First-principles data

HSE06 on r2SCAN geometries run on amorphous Ga-Zn oxide (Ga:Zn = 1:2), O atom (bonded to 2 Ga and 2 Zn; 2.83 Å from the defect) at interstitial H (charge +1; as a hydroxyl; nearest metals Ga at 2.2 Å, Ga at 2.4 Å, Zn at 2.5 Å, Zn at 2.7 Å and Zn at 2.9 Å) (remark: such values missed their lab check; a learned potential made the glass) finished: quadrupole coupling C_Q of ¹⁷O = 2.38 MHz